[mBEEF] TaHf3Sb4 (R3): volume = 20.7 A^3/atom
[RS-DDH] In3P2As (C2), neutral antisite P on the In sublattice (site 1 of 3), cell size N_atoms = 36 (remark: doubtful: the step to a band edge, which was taken from another method's bands, may not hold here): calculated widest gap in the density of states around EF = 0.722 eV, calculated electronic gap between occupied and empty levels = 0.722 eV
[DFT (r2SCAN)] PbZnF6 (R-3), (11-20) facet, 13.1 Å thin film: E_surf = 0.64 J/m²
[DFT (PBEsol)] SnIn4Ni15 (P4/mmm): heat of formation = -0.10 eV atom⁻¹
[DFT (PBEsol)] FeIr3 (P4/mmm), Y substituting for Ir (site 2 of 2), 1 in 24: electronic density of states near the Fermi level (within about 0.4 eV) = 1.087 states/eV per atom, near-EF spin polarization = 2.00 %, total spin moment per cell = 0.198 μB, maximum local spin moment = 2.350 μB
[MACE-MPA-0 (machine-learned potential)] CdPb2Se2Te (Immm), (010) facet, 12.1 Å thin film: E_surf = 0.11 J/m²
[DFT (r2SCAN)] RhAl3 (Cmcm): electronic density of states near the Fermi level (within about 0.4 eV) = 0.183 states/eV per atom
[hybrid DFT (HSE06)] SrLaCuSe3 (P21/m), (010) surface, 6.2 Å film: calculated minimum direct energy gap = 2.028 eV
[r2SCAN+D3(BJ)] Al2Ca6O (C2/m), N atom occupying an O lattice site, 1 in every 4 substituted: electronic density of states near the Fermi level (within about 0.4 eV) = 0.735 states/eV per atom
[hybrid DFT (HSE06)] IrRuLaAsP (C2221): heat of formation = -1.08 eV atom⁻¹
[hybrid DFT (HSE06)] Pd9Au2Zn (P4/mmm), Cu substituting for Pd (site 1 of 4), 1 in 18: electronic density of states near the Fermi level (within about 0.4 eV) = 0.662 states/eV per atom
[HISS] InMgSr3 (Cmcm), (001) facet, 5.8 Å thin film (remark: doubtful: it includes the strain energy of another functional's geometry): E_surf = 0.46 J/m²
[r2SCAN+rVV10] Pt (Fm-3m), Ir substituting for Pt, 1 in 27: energy of substitution = 0.34 eV
[MACE-MPA-0 (machine-learned potential)] NbTa3P8 (P1): volume = 16.0 A^3/atom
[HSE06+D3] BiSb3S3Te3 (Pm), isolated sheet, 1 layer thick (remark: doubtful): E_vac − E_VBM = 5.53 eV
[DFT (LDA)] ZnK4Sb2 (R-3m), (10-10) facet, 5.1 Å thin film: calculated minimum direct energy gap = 0.420 eV
[vdW-DF3-opt1] Ba3YSb3 (C2/c), neutral Sb vacancy (next to 2 Y), 28-atom cell, from the pure elements (remark: doubtful: it includes the strain energy of another functional's geometry): formation enthalpy = 3.54 eV
[hybrid DFT (HSE06)] ZnHgCdS3 (P21), (100) facet, 12.0 Å thin film: E_vac − E_VBM = 6.46 eV
[DFT (PBEsol)] ZnScY2 (P4mm), neutral Sc-site vacancy, cell size N_atoms = 32: electronic density of states near the Fermi level (within about 0.4 eV) = 1.263 states/eV per atom
[DFT (r2SCAN)] W3TaS8 (Imm2), neutral W-site vacancy (site 1 of 2), cell size N_atoms = 24: electronic density of states near the Fermi level (within about 0.4 eV) = 0.334 states/eV per atom
[hybrid DFT (HSE06)] AlGaIn2S6 (C2/c), (110) facet, 8.3 Å thin film: calculated minimum direct energy gap = 2.830 eV
[HSE03] InScZn2K2Cl12 (C2) (remark: doubtful: it includes the strain energy of another functional's geometry): mixing energy relative to KZnInCl6 and KZnScCl6 in the P312 structure = -0.031 meV/atom
[DFT (r2SCAN)] Al2ScB6 (P6/mmm), neutral antisite Al on the B sublattice, pure-element reservoirs, 54-atom supercell: formation enthalpy = 4.13 eV
[r2SCAN+SOC] CaIrSn3 (I4mm), (100) surface, 9.5 Å film: electronic density of states near the Fermi level (within about 0.2 eV) = 0.456 states/eV per atom
[WC] Rh3Cr (Pm-3m): calculated band-gap energy = 0.00 eV
[DFT (r2SCAN)] Ag6LaBa2, (10-10) thin film, ~7 Å thick ({11-20} of the parent hexagonal lattice), outermost Ag replaced by Cd: calculated band-gap energy = 0.00 eV
[optB88-vdW] CuAsSe (Pnma), (100) surface, 5.8 Å film: workfunction = 4.48 eV
[SevenNet-l3i5 (machine-learned potential)] RuPtNiAl3 (P4mm), neutral Ni vacancy, 24-atom cell, from the pure elements: formation enthalpy = 1.07 eV
[SOGGA] Cd2Mg2S3Te (R3m), Bi atom occupying a Te lattice site, 1 in every 4 substituted: energy of substitution = 2.13 eV
[HISS] InSc2Se (R-3m), (11-20) facet, 7.3 Å thin film: calculated band-gap energy = 0.00 eV
[DFT (r2SCAN)] NiPt2Co4Fe3 (P4mm), neutral antisite Pt on the Fe sublattice (site 2 of 3), cell size N_atoms = 40: mean outward NN displacement Δr around the defect = 0.083 angstrom, displacement d_max of the most displaced host atom = 0.246 angstrom
[hybrid DFT (HSE06)] InTi4, (010) thin film, ~8 Å slab cut parallel to {001} of the tetragonal parent structure, with Al occupying the outermost In sites: electronic density of states near the Fermi level (within about 0.2 eV) = 0.483 states/eV per atom, near-EF spin polarization = 9.34 %, maximum local spin moment = 1.215 μB